Calculated properties

Within HSE, the Al(Ga)-V(Ga) complex in wurtzite gallium(III) nitride (net spin 2 μB at charge -1 and 1 μB at charge -2) (remark: such energies were too low in their lab check) is found to have a vertical emission energy for radiative electron capture at charge state -1 of 0.83 eV, a vertical defect-to-conduction-band transition energy, initial charge -2 of 1.94 eV, a vertical PL energy, valence band hole captured by the defect at q = -2 of 1.28 eV and a vertical optical ionization energy, hole to the valence band, initial charge state -1 of 2.39 eV. Within r²SCAN, the P(Si)-P(Si) complex in alpha-quartz silicon dioxide in P3₂21, no. 154 (net spin 1 μB at charge +1 and 0 μB at charge 0) (remark: one charge is never the lowest (negative U); such energies were too low in their lab check) is found to have a vertical emission energy for radiative electron capture at charge state +1 of 1.43 eV, a vertical defect-to-conduction-band transition energy, initial charge 0 of 5.64 eV, a vertical PL energy, valence band hole captured by the defect at q = 0 of 0.97 eV and a vertical optical ionization energy, hole to the valence band, initial charge state +1 of 5.18 eV. Within HSE, Sn on Al's site in α-Al2O3 in R-3c (net spin 0 μB at charge +1 and 1 μB at charge 0) (remark: one charge is never the lowest (negative U); such energies were too low in their lab check) is found to have a vertical emission energy for radiative electron capture at charge state +1 of 0.39 eV, a vertical defect-to-conduction-band transition energy, initial charge 0 of 3.96 eV, a vertical PL energy, valence band hole captured by the defect at q = 0 of 4.15 eV and a vertical optical ionization energy, hole to the valence band, initial charge state +1 of 7.72 eV. Within DD-r2SCAN, Ti(Al) in wurtzite aluminium nitride in P6₃mc, no. 186 (net spin 1 μB at charge 0 and 2 μB at charge -1) (remark: such values missed their lab check) is found to have a vertical emission energy for radiative electron capture at charge state 0 of 0.48 eV, a vertical defect-to-conduction-band transition energy, initial charge -1 of 2.16 eV, a vertical PL energy, valence band hole captured by the defect at q = -1 of 4.49 eV and a vertical optical ionization energy, hole to the valence band, initial charge state 0 of 6.17 eV. Co(Ti) in anatase titania (net spin 1 μB at charge 0 and 2 μB at charge -1, in a metastable form at charge -1) was studied in HISS (remark: the same atoms are lower as another defect; a lower electronic state was found; such values missed their lab check), where its vertical emission energy for radiative electron capture at charge state 0 equals 1.77 eV and its vertical defect-to-conduction-band transition energy, initial charge -1 equals 4.00 eV. The V(O)-Hᵢ complex in hafnium zirconate in Pc, no. 7 (on the O site with 2 Hf + 1 Zr neighbours at a mean 2.11 Å, net spin 1 μB at charge +2 and 0 μB at charge +1, in a metastable form at charge +1) was studied in HSE (remark: one charge is never the lowest (negative U); the pair isn't bound at some charges; such energies were too low in their lab check), where its vertical emission energy for radiative electron capture at charge state +2 equals 0.66 eV and its vertical defect-to-conduction-band transition energy, initial charge +1 equals 2.49 eV. Si(Y) in cubic yttrium(III) oxide in Ia3̄, no. 206 (on the Y site with 6 O neighbours at a mean 2.28 Å, net spin 1 μB at charge 0 and 0 μB at charge -1, in a metastable form at charge 0) was studied in HISS (remark: it has rearranged away from the named sites; one charge is never the lowest (negative U); such values missed their lab check), where its vertical emission energy for radiative electron capture at charge state 0 equals 0.40 eV and its vertical defect-to-conduction-band transition energy, initial charge -1 equals 3.53 eV. Within DD-r2SCAN, Mo on In's site next to a vacancy of In in bixbyite In2O3 in Ia-3 (on the In site with 6 O neighbours at a mean 2.18 Å and the In site with 6 O neighbours at a mean 2.19 Å, net spin 1 μB at charge +1 and 0 μB at charge 0) (remark: one charge is never the lowest (negative U); such values missed their lab check) is found to have a vertical emission energy for radiative electron capture at charge state +1 of 0.68 eV and a vertical defect-to-conduction-band transition energy, initial charge 0 of 3.03 eV. The N(O)-N(O) complex in monoclinic hafnium dioxide (on the O site with 4 Hf neighbours at a mean 2.20 Å and the O site with 4 Hf neighbours at a mean 2.20 Å, net spin 1 μB at charge -1 and 0 μB at charge -2, in a metastable form at charge -2) was studied in HISS (remark: one charge is never the lowest (negative U); the pair isn't bound at some charges; such values missed their lab check), where its vertical emission energy for radiative electron capture at charge state -1 equals 2.77 eV and its vertical defect-to-conduction-band transition energy, initial charge -2 equals 5.15 eV. Au(Zr) in monoclinic zirconium oxide in P2₁/c, no. 14 (net spin 1 μB at charge -2 and 0 μB at charge -3, in a metastable form at charge -2) was studied in DD-r2SCAN (remark: it has rearranged away from the named sites; the host also self-traps holes; such values missed their lab check), where its vertical PL energy, valence band hole captured by the defect at q = -3 equals 1.64 eV and its vertical optical ionization energy, hole to the valence band, initial charge state -2 equals 5.08 eV. Within DD-r2SCAN, the Al(Si)-O(N) complex in beta-trisilicon tetranitride (on the N site with 3 Si neighbours at a mean 1.73 Å, net spin 1 μB at charge -1 and 0 μB at charge -2) (remark: one charge is never the lowest (negative U); the pair isn't bound at some charges; such values missed their lab check) is found to have a vertical emission energy for radiative electron capture at charge state -1 of 0.68 eV, a vertical defect-to-conduction-band transition energy, initial charge -2 of 3.38 eV, a vertical PL energy, valence band hole captured by the defect at q = -2 of 3.58 eV and a vertical optical ionization energy, hole to the valence band, initial charge state -1 of 6.27 eV. Within HSE, the Cᵢ-Hᵢ complex in 4H-carborundum (net spin 1 μB at charge 0 and 0 μB at charge -1, in a metastable form at charge -1) (remark: such energies were too low in their lab check) is found to have a vertical emission energy for radiative electron capture at charge state 0 of 0.12 eV, a vertical defect-to-conduction-band transition energy, initial charge -1 of 0.79 eV, a vertical PL energy, valence band hole captured by the defect at q = -1 of 2.35 eV and a vertical optical ionization energy, hole to the valence band, initial charge state 0 of 3.02 eV. Fe(Si) in disilicon dinitride oxide in Cmc2₁, no. 36 (net spin 4 μB at charge 0 and 5 μB at charge -1) was studied in DD-r2SCAN (remark: such values missed their lab check), where its vertical emission energy for radiative electron capture at charge state 0 equals 5.30 eV, its vertical defect-to-conduction-band transition energy, initial charge -1 equals 7.20 eV, its vertical PL energy, valence band hole captured by the defect at q = -1 equals 0.84 eV and its vertical optical ionization energy, hole to the valence band, initial charge state 0 equals 2.75 eV. Within r²SCAN, Re(In) in zinc-blende indium(III) phosphide (net spin 2 μB at charge +2 and 1 μB at charge +1) (remark: such energies were too low in their lab check) is found to have a vertical emission energy for radiative electron capture at charge state +2 of 0.85 eV, a vertical defect-to-conduction-band transition energy, initial charge +1 of 1.03 eV and a vertical optical ionization energy, hole to the valence band, initial charge state +2 of 0.18 eV. Within HISS, Ge(La) in hexagonal lanthanum(III) oxide (net spin 1 μB at charge 0 and 0 μB at charge -1, in a metastable form at charge 0) (remark: one charge is never the lowest (negative U); the host also self-traps holes; such values missed their lab check) is found to have a vertical PL energy, valence band hole captured by the defect at q = -1 of 1.60 eV and a vertical optical ionization energy, hole to the valence band, initial charge state 0 of 4.42 eV. Ag on Ti's site in tetragonal SrTiO3 in I4/mcm (net spin 1 μB at charge 0 and 2 μB at charge -1) was studied in r²SCAN (remark: one charge is never the lowest (negative U); depends on the cell's size; may include a distortion of the host itself; such energies were too low in their lab check), where its vertical emission energy for radiative electron capture at charge state 0 equals 0.75 eV and its vertical optical ionization energy, hole to the valence band, initial charge state 0 equals 1.55 eV.